r²SCAN+DMFT at 600 K predicts that the molybdenum oxide Mo2O3 (Pbcn) has a magnetic ions' share of the states at the poorer edge of the gap by DMFT, taken as 0 if there is no gap or a wide band sets it of 0.00 %. PBEsol+DMFT at 600 K with a fixed double counting gives the nickel titanium nitride NiTi7N8 (P21/m) (double counting: fixed, bands: pbesol, kelvin: 600) a magnetic ions' share of the states at the poorer edge of the gap by DMFT, taken as 0 if there is no gap or a wide band sets it of 0.00 %. r²SCAN+DMFT at 600 K with a fixed double counting predicts that GaInMn6Zr2Hf2 (R-3m) has a magnetic ions' share of the states at the poorer edge of the gap by DMFT, taken as 0 if there is no gap or a wide band sets it of 0.00 %. PBEsol+DMFT at 600 K with a fixed double counting predicts that CrRu2Rh2 (R-3m) (double counting: fixed, bands: pbesol, kelvin: 600) has a magnetic ions' share of the states at the poorer edge of the gap by DMFT, taken as 0 if there is no gap or a wide band sets it of 0.00 %. PBEsol+DMFT at 600 K with a fixed double counting gives the terbium iron nickel silicide Tb2FeNiSi2 (Pmn21) (double counting: fixed, kelvin: 600) (remark: 4f levels left out) a magnetic ions' share of the states at the poorer edge of the gap by DMFT, taken as 0 if there is no gap or a wide band sets it of 0.00 %. PBEsol+DMFT at 600 K gives VNbSrNaO6 (P21) a magnetic ions' share of the states at the poorer edge of the gap by DMFT, taken as 0 if there is no gap or a wide band sets it of 75 %. r²SCAN+DMFT at 600 K with a fixed double counting gives the chromium boride CrB2 (P63/mmc) (double counting: fixed, bands: r2scan, kelvin: 600) a magnetic ions' share of the states at the poorer edge of the gap by DMFT, taken as 0 if there is no gap or a wide band sets it of 0.00 %. PBEsol+DMFT at 600 K with a fixed double counting gives Ta3WMo intermetallic (C2/m) a magnetic ions' share of the states at the poorer edge of the gap by DMFT, taken as 0 if there is no gap or a wide band sets it of 0.00 %.